Simulation summary

At the r²SCAN+rVV10 level, Gd-155 Mossbauer data on RbGdSe2 in R-3m shows a gadolinium isomer shift δ_IS (rel. to source in SmPd3 matrix) of 0.52 mm/s, a quadrupolar coupling constant at the Gd nucleus of 1.42 mm/s, a gadolinium electric field gradient (V_zz) of 3.22 ×10²¹ V/m² and a quadrupole asymmetry parameter for gadolinium of 0.01.
At the DFT-r2SCAN level, Gd-155 Mossbauer data on Gd2YN3 in P-3m1 shows a gadolinium isomer shift δ_IS (rel. to source in SmPd3 matrix) of 0.42 mm/s, a quadrupolar coupling constant at the Gd nucleus of -0.32 mm/s, a gadolinium electric field gradient (V_zz) of -0.73 ×10²¹ V/m² and a quadrupole asymmetry parameter for gadolinium of 0.00.
According to DFT-r2SCAN, Gd-155 Mossbauer data on K2GdIrO6 in Fm-3m has a gadolinium isomer shift δ_IS (rel. to source in SmPd3 matrix) of 0.50 mm/s and a quadrupolar coupling constant at the Gd nucleus of 0.00 mm/s.
At the DFT-r2SCAN level, Gd-155 Mossbauer data on Gd2Co3Si5 in Ibam shows a gadolinium isomer shift δ_IS (rel. to source in SmPd3 matrix) of 0.52 mm/s, a quadrupolar coupling constant at the Gd nucleus of 1.54 mm/s, a gadolinium electric field gradient (V_zz) of 3.51 ×10²¹ V/m² and a quadrupole asymmetry parameter for gadolinium of 0.12.
According to DFT-r2SCAN, Gd-155 Mossbauer data on Gd3Bi5O12 in I-43m has a gadolinium isomer shift δ_IS (rel. to source in SmPd3 matrix) of 0.53 mm/s, a quadrupolar coupling constant at the Gd nucleus of -8.00 mm/s, a gadolinium electric field gradient (V_zz) of -18.2 ×10²¹ V/m² and a quadrupole asymmetry parameter for gadolinium of 0.00.
According to DFT-r2SCAN, Gd-155 Mossbauer data on huntite-type gadolinium chromium borate has a gadolinium isomer shift δ_IS (rel. to source in SmPd3 matrix) of 0.56 mm/s, a quadrupolar coupling constant at the Gd nucleus of -3.78 mm/s, a gadolinium electric field gradient (V_zz) of -8.59 ×10²¹ V/m² and a quadrupole asymmetry parameter for gadolinium of 0.00.
At the DFT-r2SCAN level, Gd-155 Mossbauer data on Gd2YMg3Pd2Au in Amm2 shows a gadolinium isomer shift δ_IS (rel. to source in SmPd3 matrix) of 0.22 mm/s, a quadrupolar coupling constant at the Gd nucleus of 1.49 mm/s, a gadolinium electric field gradient (V_zz) of 3.40 ×10²¹ V/m² and a quadrupole asymmetry parameter for gadolinium of 0.77.
According to DFT-r2SCAN, the 155Gd Mössbauer spectrum of GdPdAuSi2 in I-4m2 has a gadolinium isomer shift δ_IS (rel. to source in SmPd3 matrix) of 0.63 mm/s, a quadrupolar coupling constant at the Gd nucleus of 0.35 mm/s, a gadolinium electric field gradient (V_zz) of 0.80 ×10²¹ V/m² and a quadrupole asymmetry parameter for gadolinium of 0.05.
At the DFT-r2SCAN level, Gd-155 Mossbauer data on GdZnIn in P63/mmc shows a gadolinium isomer shift δ_IS (rel. to source in SmPd3 matrix) of 0.51 mm/s, a quadrupolar coupling constant at the Gd nucleus of -2.94 mm/s, a gadolinium electric field gradient (V_zz) of -6.68 ×10²¹ V/m² and a quadrupole asymmetry parameter for gadolinium of 0.00.
At the r²SCAN+rVV10 level, Gd-155 Mossbauer data on FrGdZnPo3 in Cmcm shows a gadolinium isomer shift δ_IS (rel. to source in SmPd3 matrix) of 0.54 mm/s, a quadrupolar coupling constant at the Gd nucleus of 2.04 mm/s, a gadolinium electric field gradient (V_zz) of 4.64 ×10²¹ V/m² and a quadrupole asymmetry parameter for gadolinium of 0.36.
At the DFT-r2SCAN level, Gd-155 Mossbauer data on BaGd2PtO5 in P4/mbm shows a gadolinium isomer shift δ_IS (rel. to source in SmPd3 matrix) of 0.56 mm/s, a quadrupolar coupling constant at the Gd nucleus of 4.70 mm/s, a gadolinium electric field gradient (V_zz) of 10.7 ×10²¹ V/m² and a quadrupole asymmetry parameter for gadolinium of 0.00.
According to DFT-r2SCAN, the 155Gd Mössbauer spectrum of GdZnTl in P63/mmc has a gadolinium isomer shift δ_IS (rel. to source in SmPd3 matrix) of 0.54 mm/s, a quadrupolar coupling constant at the Gd nucleus of -2.60 mm/s, a gadolinium electric field gradient (V_zz) of -5.91 ×10²¹ V/m² and a quadrupole asymmetry parameter for gadolinium of 0.00.